crystal & space group & system & theory & ionisation energy [eV] \\
\hline
chalcopyrite ZnSiSb$_{2}$(110) surface & - & 8.5 Å film & r2SCAN & 4.83 \\
Mg$_{2}$CdTe$_{3}$(010) surface & Cc & 6.8 Å film & LDA & 5.85 \\